DFT results

r2SCAN+rVV10 predicts that Sr(OH)Br·4H2O [P-1] has a Br NQCC (absolute value) of 22.2 MHz and a highest NQR transition frequency for Br of 11.4 MHz.
r2SCAN predicts that Na2Cr2SiS6 [C2/m] has a Cr NQCC (absolute value) of 2.63 MHz, a highest NQR transition frequency for Cr of 1.39 MHz, an electric field gradient Vzz at Si of -0.94 ×10²¹ V/m² and a Si quadrupolar asymmetry parameter ηQ of 0.12.
r2SCAN+rVV10 gives KIn4Br5 [I4/m] an In NQCC (absolute value) of 17.6 MHz and a highest NQR transition frequency for In of 2.93 MHz.
r2SCAN+rVV10 predicts that C12H8MnN2O4 [C2/c] has a Mn NQCC (absolute value) of 10.8 MHz and a highest NQR transition frequency for Mn of 3.11 MHz.
r2SCAN+rVV10 predicts that HfNbTe4 [P-3m1] has a Nb NQCC (absolute value) of 61.9 MHz and a highest NQR transition frequency for Nb of 10.3 MHz.
r2SCAN predicts that Sr2Pt4Sn3Ge [P-4m2] has a Ge NQCC (absolute value) of 29.8 MHz and a highest NQR transition frequency for Ge of 4.97 MHz.
r2SCAN predicts that KNiUS3 [Cmcm] has a Ni NQCC (absolute value) of 18.9 MHz and a highest NQR transition frequency for Ni of 9.98 MHz.
r2SCAN gives BaPdCr2O8 [P-3] a Cr NQCC (absolute value) of 8.34 MHz and a highest NQR transition frequency for Cr of 4.17 MHz.
r2SCAN gives TiV6Al2 [C2/m] an Al NQCC (absolute value) of 3.50 MHz and a highest NQR transition frequency for Al of 1.02 MHz.
r2SCAN predicts that TaMo2Fe9 [R-3m] has a Mo NQCC (absolute value) of 1.97 MHz and a highest NQR transition frequency for Mo of 0.592 MHz.
r2SCAN+rVV10 predicts that Zn4MnTe5 [I-4] has a Mn NQCC (absolute value) of 1.01 MHz and a highest NQR transition frequency for Mn of 0.303 MHz.
r2SCAN predicts that Th2Cu4GaSi3 [P-4m2] has a Ga NQCC (absolute value) of 41.3 MHz and a highest NQR transition frequency for Ga of 20.6 MHz.
r2SCAN gives La9In2Al [P4/mmm] an Al NQCC (absolute value) of 0.941 MHz and a highest NQR transition frequency for Al of 0.282 MHz.
r2SCAN gives GdCr4Al8 [I4/mmm] a Cr NQCC (absolute value) of 11.4 MHz and a highest NQR transition frequency for Cr of 5.78 MHz.
r2SCAN gives FrH2PO2 [Pnma] an O NQCC (absolute value) of 4.42 MHz and a highest NQR transition frequency for O of 1.32 MHz.
r2SCAN predicts that Mn3Pd4Zn [I4/mmm] has a Zn NQCC (absolute value) of 2.20 MHz and a highest NQR transition frequency for Zn of 0.660 MHz.